DFT results

Na2S4O6·2H2O [No. 5] by r2SCAN + SOC → valence-band spin splitting 0.00 meV, spin splitting Δ_CB 1 meV
PtRb4O2 [No. 166] by r2SCAN + SOC → valence-band spin splitting 0.00 meV, valence-band spin-splitting constant 0.00 eV Å, spin splitting Δ_CB 0.00 meV, conduction-band spin-splitting coefficient α 0.00 eV Å
NbOIBrCl [C2] by r2SCAN + SOC → valence-band spin splitting 34 meV, valence-band spin-splitting constant 0.22 eV Å, spin splitting Δ_CB 27 meV
KSb [No. 14] by r2SCAN + SOC → valence-band spin splitting 0.00 meV, valence-band spin-splitting constant 0.00 eV Å, spin splitting Δ_CB 0.00 meV, conduction-band spin-splitting coefficient α 0.00 eV Å
C8H13Cl2N5O4Zn [No. 2] by r2SCAN + SOC → valence-band spin splitting 0.00 meV, valence-band spin-splitting constant 0.00 eV Å, spin splitting Δ_CB 0.00 meV, conduction-band spin-splitting coefficient α 0.00 eV Å
HgGeI2 [No. 160] by r2SCAN + SOC → valence-band spin splitting 0.00 meV, spin splitting Δ_CB 0.00 meV
In2Te5 [No. 87] by r2SCAN + SOC → valence-band spin splitting 0.00 meV, valence-band spin-splitting constant 0.00 eV Å, spin splitting Δ_CB 0.00 meV, conduction-band spin-splitting coefficient α 0.00 eV Å
C6H4N2O4 [P21/c] by r2SCAN + SOC → valence-band spin splitting 0.00 meV, valence-band spin-splitting constant 0.00 eV Å, spin splitting Δ_CB 0.00 meV, conduction-band spin-splitting coefficient α 0.00 eV Å
Zn4IrSc [No. 216] by r2SCAN + SOC → valence-band spin splitting 33 meV, spin splitting Δ_CB 24 meV
BaSrAl4O8 [Imm2] by r2SCAN + SOC → valence-band spin splitting 0.00 meV, spin splitting Δ_CB 0.00 meV
C5H5N9 [No. 2] by r2SCAN + SOC → valence-band spin splitting 0.00 meV, valence-band spin-splitting constant 0.00 eV Å, spin splitting Δ_CB 0.00 meV, conduction-band spin-splitting coefficient α 0.00 eV Å
Rb2GeSe3 [No. 12] by r2SCAN + SOC → valence-band spin splitting 0.00 meV, valence-band spin-splitting constant 0.00 eV Å, spin splitting Δ_CB 0.00 meV, conduction-band spin-splitting coefficient α 0.00 eV Å
NbGaCaO5 [No. 15] by r2SCAN + SOC → valence-band spin splitting 0.00 meV, valence-band spin-splitting constant 0.00 eV Å, spin splitting Δ_CB 0.00 meV, conduction-band spin-splitting coefficient α 0.00 eV Å
K2MgCdAs2 [P-4m2] by r2SCAN + SOC → valence-band spin splitting 0.00 meV, spin splitting Δ_CB 0.00 meV
Cu2BaS2 [No. 70] by r2SCAN + SOC → valence-band spin splitting 0.00 meV, valence-band spin-splitting constant 0.00 eV Å, spin splitting Δ_CB 0.00 meV, conduction-band spin-splitting coefficient α 0.00 eV Å
Sr2NI [No. 194] by r2SCAN + SOC → valence-band spin splitting 0.00 meV, valence-band spin-splitting constant 0.00 eV Å, spin splitting Δ_CB 0.00 meV, conduction-band spin-splitting coefficient α 0.00 eV Å
BaK2I4 [No. 12] by r2SCAN + SOC → valence-band spin splitting 0.00 meV, valence-band spin-splitting constant 0.00 eV Å, spin splitting Δ_CB 0.00 meV, conduction-band spin-splitting coefficient α 0.00 eV Å
Na3AgC2O6 [No. 12] by r2SCAN + SOC → valence-band spin splitting 0.00 meV, valence-band spin-splitting constant 0.00 eV Å, spin splitting Δ_CB 0.00 meV, conduction-band spin-splitting coefficient α 0.00 eV Å
Na2S·5H2O [Cmcm] by r2SCAN + SOC → valence-band spin splitting 0.00 meV, valence-band spin-splitting constant 0.00 eV Å, spin splitting Δ_CB 0.00 meV, conduction-band spin-splitting coefficient α 0.00 eV Å
BaNa4P2 [No. 166] by r2SCAN + SOC → valence-band spin splitting 0.00 meV, valence-band spin-splitting constant 0.00 eV Å, spin splitting Δ_CB 0.00 meV, conduction-band spin-splitting coefficient α 0.00 eV Å
SrYAgSe3 [C2/m] by r2SCAN + SOC → valence-band spin splitting 0.00 meV, valence-band spin-splitting constant 0.00 eV Å, spin splitting Δ_CB 0.00 meV, conduction-band spin-splitting coefficient α 0.00 eV Å
Sr2ScO3Br [P4/nmm] by r2SCAN + SOC → valence-band spin splitting 0.00 meV, valence-band spin-splitting constant 0.00 eV Å, spin splitting Δ_CB 0.00 meV, conduction-band spin-splitting coefficient α 0.00 eV Å
C4H15N5O5S [No. 2] by r2SCAN + SOC → valence-band spin splitting 0.00 meV, valence-band spin-splitting constant 0.00 eV Å, spin splitting Δ_CB 0.00 meV, conduction-band spin-splitting coefficient α 0.00 eV Å
Ba2Be2HfO6 [R-3m] by r2SCAN + SOC → valence-band spin splitting 0.00 meV, valence-band spin-splitting constant 0.00 eV Å, spin splitting Δ_CB 0.00 meV, conduction-band spin-splitting coefficient α 0.00 eV Å